Cs₂KGaCl₆ (F4̄3m, No. 216) by WC (remark: doubtful: the cell and its end members may not have kept one structure) → enthalpy of mixing ΔH_mix from the Fm3̄m end members Cs₃GaCl₆ and K₃GaCl₆ 36.16 meV per atom